With r2SCAN meta-GGA, we obtain for a Fe_Ga-Beᵢ pair in GaN (gallium nitride) (Cs geometry, charge q = +1) an average distance between the defect Be atom and 2 neighboring N atoms of 1.642 Å and a total spin moment m_spin of 4 Bohr magnetons.
Calculations on a Be_Al-S_N pair in AlN (aluminum nitride) (Cs geometry, charge q = +1) with HSE06 at r²SCAN's lattice yield an average distance between the defect Be atom and 2 neighboring N atoms of 1.631 Å.